Computed values

Formula, Symmetry, Theory, Result
Ba2ZnTeS5, Cmc21, r2SCAN+rVV10, volume 26 Å³/atom
Mg2NiSi, P63/mmc, DFT (r2SCAN), nearest neighbours (Ni–Si) 2.36 Å; nearest neighbours (Mg–Ni) 2.74 Å
FeGaO5Sr2, "Cmc2_1, no. 36", hybrid DFT (HSE06), calculated least direct gap 3.62 eV
Bi4La2Zn, "P-4m2, no. 115", r2SCAN+rVV10, reflectance (450 nm) 50 %; reflectance (550 nm) 47 %; reflectance (633 nm) 46 %; reflectance (650 nm) 46 %